First-principles data

At the PBE level, a substitutional N impurity at the O site (N_O) (site 1 of 10) in monoclinic Ta3SbO10 (space group Pm, No. 6) (10% N substitution) (remark: doubtful) shows a largest spin moment on one atom of 0.606 μB.
According to PBEsol, neutral antisite Pd on the W sublattice (Pd_W) in tetragonal Pd2WTiSi4 (space group P4/mmm, No. 123) (supercell size: 32 atoms, reference: pure elements) has a formation energy of -0.29 eV.
According to PBE+D3, trigonal ordered AlP0.5As0.5 (space group P3m1, No. 156) has a calculated smallest direct gap of 1.927 eV.
According to PBE+D3(BJ), a free-standing 2D crystal of trigonal MoSeTe (space group P3m1, No. 156) (layer count 4) (remark: doubtful) has a work function of 4.04 eV.
At the PBE level, the (001) surface of CrSb2 (space group Pnnm) (4.7 Å film) (remark: not the ground state) shows a magnetic moment of 1.15 μB/atom.
At the PBE+D3 level, tetragonal ordered Cs0.25Rb0.75Cl0.5Br0.5 (space group I4/mmm, No. 139) shows a volume of 43.2 Å³/atom.
According to LAK, a free-standing 2D crystal of orthorhombic ScHO2 (space group Cmc2_1, No. 36) (layer count 3) has an ionization potential of 5.63 eV.
According to PBEsol, a substitutional C impurity at the N site (C_N) in tetragonal chromium nitride (CrN) (space group I4/mmm, No. 139) (1/16 substitution) (remark: doubtful) has a density of states within about 0.4 eV of the Fermi level of 0.663 states/eV per atom and a spin polarisation near the Fermi level of -1.16 %.
At the WC level, P substituting for Si (site 3 of 4) in SnSi7 (space group P-4m2) (1 in 28) (remark: doubtful: it includes the strain energy of another functional's geometry) shows a substitution energy of 0.08 eV.
At the PBE+D3(BJ) level, a sheet of HfSSe (space group P3m1) (5 layers) shows a calculated smallest direct gap of 1.531 eV.
According to PBEsol, tetragonal ordered Hf0.25Zr0.25Ti0.5O2 (space group I-4m2, No. 119) has a volume of 12.1 Å³/atom.
According to rev-vdW-DF2, monoclinic ordered SnS0.125Se0.625Te0.25 (space group Pm, No. 6) has a volume of 28.2 Å³/atom.
According to GFN1-xTB (tight binding), Al3InP4 (space group P-43m) has a transverse speed of sound in a polycrystal of 3.263 km/s and an elastic Debye temperature of 383.8 K.
At the PBE level, monoclinic AuAgK4Sb2 (space group C2/m, No. 12) shows a volume of 35.0 Å³/atom.
At the PET-OMat-S (machine-learned potential) level, a neutral N vacancy (V_N) (next to 6 Sc) in rhombohedral ordered Sc0.5In0.5N (space group R-3m, No. 166) (supercell size: 32 atoms, reference: pure elements) shows a formation energy of 3.86 eV.
According to PBE, tetragonal TiHf2CN2(001) surface (space group I4/mmm, No. 139) (13.7 Å thin film) has a mean distance to the nearest neighbour of 2.193 Å, a distance between the film's outermost nuclei of 11.44 Å and a shortest distance between two atoms of 2.123 Å.
According to PBEsol, rhombohedral ordered Cd0.25Hg0.25Zn0.5S (space group R3m, No. 160) has a calculated widest gap near the Fermi level of 0.665 eV and a calculated gap between filled and empty levels of 0.665 eV.
At the PBE level, orthorhombic GeZrO4(100) surface (space group Cmmm, No. 65) (13.1 Å thin film) shows an ionization potential of 7.55 eV.
At the MACE-MPA-0 (machine-learned potential) level, triclinic HfGeSi2N4O2 (space group P1, No. 1) shows a transverse speed of sound in a polycrystal of 2.793 km/s and an elastic Debye temperature of 388.1 K.
At the PBEsol level, a neutral Ge vacancy (V_Ge) (next to 4 Si) in tetragonal PbSi3Ge4 (space group P-4m2, No. 115) (supercell size: 32 atoms, reference: pure elements) shows a formation energy of 0.61 eV.
According to HSE06@PBE, tetragonal Cd3SSe2(100) surface (space group I-4m2, No. 119) (6.5 Å thin film) has a calculated smallest direct gap of 2.312 eV.
At the PBE level, a (001)-oriented slab of Ni2V (thickness t ≈ 8 Å) shows a density of states within about 0.2 eV of the Fermi level of 1.407 states/eV per atom.
At the r2SCAN level, the (11-20) surface of wurtzite SiGe (space group P63mc) (3.9 Å film, hydrogen-capped) shows an electron affinity of 2.36 eV.
According to rev-vdW-DF2, rock-salt titanium nitride(001) surface (19.1 Å thin film) (remark: doubtful: it includes the strain energy of another functional's geometry) has a surface energy of 1.68 J/m2.